Calculated properties

compound & space group & theory & elastic modulus c$_{11}$ [GPa] & elastic modulus c$_{12}$ [GPa] & elastic modulus c$_{13}$ [GPa] & elastic modulus c$_{33}$ [GPa] & elastic modulus c$_{44}$ [GPa] & elastic modulus c$_{66}$ [GPa] \\
\hline
Mg$_{5}$Ge$_{3}$ & I4/mcm, #140 & r2SCAN & 95.6 & 57.6 & 31.3 & 74.7 & 13.9 & 46.6 \\